First-principles data

With HSE06, we obtain for P substituting for In in zincblende InAs (defect charge of +2) an interatomic separation r(P-As) for the 4 As atoms closest to P of 2.40 Å and a longitudinal force constant ΦL(P–As) for the 4 As atoms nearest to P of 4.5 eV/Å².